First-principles data

ordered Mg0.5Zn0.5S0.5Se0.5 (#6), +1.6% biaxial strain in the (001) plane, other dimensions held by GW (G0W0 from r2SCAN) => computed minimum direct band gap 3.545 eV
SrAg3 (#166) by DFT (LDA) => computed E_g 0.00 eV
CsMnVF6 (#149) by MACE-MPA-0 (machine-learned potential) => G_Hill 7.09 GPa, Hill-averaged Young's modulus 18.66 GPa, elastic stiffness constant C11 63.48 GPa, elastic stiffness constant C12 37.04 GPa, elastic stiffness constant C13 3.05 GPa, elastic stiffness constant C33 9.70 GPa
C2H4N2S2 (#14) by HSE06+D3 => d_avg (S site to first-shell neighbours) 1.644 Å